monoclinic ordered RhAl0.5Ga0.5 [P21, #4] / revTPSS (remark: doubtful: it includes the strain energy of another functional's geometry) / mixing enthalpy with respect to P213 RhAl and P213 RhGa -1.124 meV/atom
triclinic In7P6Sb [P1, #1], substitutional Se on the P site (SeP) (site 4 of 6), substituted fraction x = 1/12 / r²SCAN / a-axis lattice constant 4.278 Å / lattice parameter b 7.377 Å / lattice parameter c 12.80 Å / average distance from the impurity site to the 4 nearest atoms 2.742 Å / volumetric strain based on volume per atom 2.067 %
tetragonal Pt8Cu [I4/mmm, #139], neutral missing Pt atom (VPt) (next to 2 Cu and 10 Pt), supercell of 27 atoms, under platinum-rich conditions / r²SCAN / energy of formation 1.0 eV
Rh4LiSn7 [C2/m], close pair / PBEsol (remark: doubtful) / pair association energy (negative favors association) 0.182 eV
tetragonal Ag5Cu [P4/mmm, #123] / PBEsol / cell volume per atom 16 Å3/atom
tetragonal TaV2Fe3 [P4/mmm, #123] / HSE06 / density of states N(E) averaged over approximately EF ± 0.4 eV 0.315 states/eV per atom
tetragonal YSc4Ir5 [P4/mmm, #123], neutral missing Sc atom (VSc) (14-fold site), pure-element reservoirs, 40-atom supercell / PBEsol (remark: doubtful) / energy of formation 4.1 eV
orthorhombic Li6Zn5Sn [Immm, #71] / HSE06 / calculated band-gap energy 0.0 eV
tetragonal TaTiV2Si2 [P4mm, #99] / LAK / density of states N(E) averaged over approximately EF ± 0.4 eV 0.435 states/eV per atom
monoclinic GeSi5 (010) [P21/m, #11], H-capped slab of thickness 5.8 Å / PBEsol / E_surf with the bulk solid and H2 molecules as reference states 0.190 J m⁻²
monoclinic ScCuSSe [C2/m, #12] / r²SCAN+D3(BJ) / conduction-band effective mass 0.88 m_0
MgNi2In, (10-10) film, about 11 Å thick (on the ordered crystal's own axes) / PBEsol / density of states N(E) averaged over approximately EF ± 0.2 eV 0.710 states/eV per atom